Computed values

* braggite Pt₃PdS₄: HSE06 hybrid DFT calculated minimum direct band gap 1.32 eV
* GaNaTe₂ (space group Pna2₁): r2SCAN meta-GGA r2SCAN electronic dielectric constant 6.00
* Ni₅LaGe₂ (space group Immm): r2SCAN meta-GGA crystallographic density Dx 8.25 g cm⁻³, E_hull (compound itself excluded from the hull) 70 meV per atom, cohesive energy Ec 4.75 eV atom⁻¹, N(EF) 0.62 per eV per atom
* AlSi₇C₈(110) surface (space group F4̄3m): r2SCAN meta-GGA electron work function 5.12 eV
* Ge9Si (space group Imm2): r2SCAN meta-GGA crystallographic density Dx 5.03 g cm⁻³, E_hull (compound itself excluded from the hull) 3 meV per atom, cohesive energy Ec 3.96 eV atom⁻¹
* TiGeO4 (space group Pmmm): r2SCAN meta-GGA total magnetic moment per atom 0.00 μB per atom
* Ag₄MgBa (space group Cmmm), spin-orbit: if heavy: phonons alone in r²SCAN, at 300 K phonon contribution to the electrical resistivity at room temperature 16.75 μΩ·cm, electron MFP at room temperature (r²SCAN, incl. SOC correction if any) 9.1 nm
* L12 Ga₃Sc (space group Pm3̄m), spin-orbit: if heavy: r2SCAN meta-GGA line resistivity at 8 nm linewidth and 300 K (square cross-section, r2SCAN with any spin-orbit coupling correction) 25.3 μΩ·cm
* Al₂GaSb₃ (space group I4̄m2), temperature: 300: r²SCAN+rVV10 phonon thermal conductivity κph in the direction where it is highest, from the Boltzmann equation with r2SCAN at room temperature 41.13 W/m·K, lattice contribution to the thermal conductivity at room temperature (directional average, single isotope per element, r2SCAN + BTE) 38.69 W/m·K, fractional four-phonon contribution to the inverse lifetime of heat-carrying phonons at room temperature from Boltzmann transport theory at the r2SCAN level 17.4 %, Λ at κ_cum/κL = 0.5 (r2SCAN phonon BTE, 300 K) 909.2 nm, lattice thermal conductivity κa at room temperature from r2SCAN BTE calculations 41.13 W/m·K, b-axis lattice thermal conductivity at room temperature from the Boltzmann transport equation with r2SCAN 41.13 W/m·K
* MoCs₂SiN₄ (space group F4̄3m): HSE06 hybrid DFT cell volume per atom 17.6 Å³/atom
* SnCa₅Si₂O₈I₄ (space group P1): r2SCAN meta-GGA crystallographic density Dx 3.92 g cm⁻³, E_hull (compound itself excluded from the hull) 26 meV per atom, cohesive energy Ec 5.20 eV atom⁻¹
* GaAlB₂O₆ (space group R3̄), temperature: 300, grain: 20: Boltzmann equation in r²SCAN direction-averaged lattice contribution to the thermal conductivity at room temperature from Boltzmann transport theory at the r2SCAN level 20.78 W/m·K, lattice thermal conductivity along the least conductive direction at room temperature (BTE, r2SCAN) 19.61 W/m·K, lattice thermal conductivity anisotropy ratio κ_max/κ_min at room temperature (BTE, r2SCAN) 1.09, mean relative phonon linewidth at room temperature (BTE, r2SCAN) 0.82 %, proportion of κL due to wave-like phonon tunnelling at room temperature (Boltzmann equation, r2SCAN) 1.65 %, direction-averaged κL (r2SCAN, 300 K, 20 nm grains) 7.6 W/m·K